When KLiSe (space group No. 129) (-0.8% axial strain in the [100] direction) is calculated with PBEsol (remark: without LO-TO splitting), the highest zone-center phonon is 372 cm⁻¹.